Computed values

A neutral missing Cu atom (VCu) (9-fold site) in Cu4La3Zn7 (C2/m, No. 12) (28-atom cell, chemical potentials of the pure elements) was studied in r²SCAN, where its formation energy equals 0.62 eV.

C4NbTa4 (I4/m, No. 87) was studied in r²SCAN+SOC, where its volume equals 12.1 Å³/atom.

a (11-20)-oriented IrPdRu surface (P3m1, No. 156) (4.1 Å thin film) was studied in HSE06, where its density of states within about 0.2 eV of the Fermi level equals 0.747 states/eV per atom.

a (1 0 0)-oriented TeZr2 surface (C2/m, No. 12) (7.6 Å thin film) was studied in PBEsol, where its density of states within about 0.2 eV of the Fermi level equals 1.161 states/eV per atom.

Zn substituting for Cu in Ca4Cu (Cc) (1 in 6) was studied in optB88-vdW (remark: doubtful: it includes the strain energy of another functional's geometry), where its substitution energy equals -0.26 eV.

Within r²SCAN+D4, Ag2LiPSe4 (I-42m, No. 121) is found to have an onset of strong absorption (10 per μm) of 2.059 eV, a reflectance at 589 nm of 27.99 %, a refractive index at 589 nm of 3.148, an extinction coefficient at 589 nm of 0.530, a refractive index at 193 nm of 1.922 and an extinction coefficient at 193 nm of 1.125.

a (0 1 0)-oriented AlN6Sc5 surface (Cmmm, No. 65) (6.6 Å thin film) was studied in r²SCAN, where its computed band gap equals 0.94 eV.

A neutral missing Se atom (VSe) (site 4 of 4) in Hf3S4Se4Ta (Cm, No. 8) (24-atom cell, chemical potentials of the pure elements) was studied in rVV10, where its formation energy equals 3.50 eV.